| crystal | case | functional | remark | result |
|---|---|---|---|---|
| the aqueous cleavage of the Si-N bond of Si(OH)3-NHSiH3 (a cluster model of silicon nitride) by HF | 3 further explicit waters, etchant at 1 mol/L, associative path | ωB97M-V/SMD//B3LYP-D4 | this method missed its lab check | electronic energy of the reactant complex relative to the isolated reactants -32.7 kJ/mol; electronic energy of transition state 1 (silicon–fluorine bond formation) referenced to the infinitely separated reactants -22.6 kJ/mol; electronic energy of the intermediate adduct with respect to the isolated reactants -84.1 kJ/mol; relative electronic energy of TS2 (Si-N scission, separated reactants as zero) -70.0 kJ/mol; E_el(product complex) − E_el(separated reactants) -89.7 kJ/mol |
| CH2OH adsorbate on PtSi(011) with Si termination, indexed with axes b < a < c | - | optB88-vdW//rev-vdW-DF2 | the same calculation in rev-vdW-DF2 missed its lab check | energy of formation from CH4(g), H2O(g) and H2(g) 0.48 eV |